Simulation summary

At the GGA-PBE level, delafossite CuRhO2 (R-3m) shows a density of 6.826 g cm⁻³, an avg. NN distance r_NN of 1.906 angstrom, a unit-cell parameter a of 3.122 angstrom, a length of lattice vector c of 17.15 angstrom and a mean distance between the rhodium site and the 6 closest atoms of 2.065 angstrom. Measurements on CuRhO2 (R-3m) find a = 3.075, c = 17.165 Å (CsCl2I type). At the PBE+D3(BJ) level, Hf5S2Se8 (P-3m1) (P-3m1 order with 10% unlike pairs) shows a density of 7.426 g cm⁻³, an avg. NN distance r_NN of 2.632 angstrom, a unit-cell parameter a of 3.694 angstrom and a length of lattice vector c of 30.06 angstrom. According to PBE+D3(BJ), Cd2Zr2P3Cl3 (C2/m) has a density of 4.488 g cm⁻³, an avg. NN distance r_NN of 2.576 angstrom, a unit-cell parameter a of 17.80 angstrom, a cell length b of 3.747 angstrom, a length of lattice vector c of 6.765 angstrom and a β (conventional cell) of 95.82 degrees. At the r²SCAN level, CuIn (P-6m2) shows a density of 8.423 g cm⁻³, an avg. NN distance r_NN of 2.749 angstrom, a unit-cell parameter a of 3.130 angstrom, a length of lattice vector c of 4.144 angstrom and a mean distance between the copper site and the 12 closest atoms of 2.940 angstrom.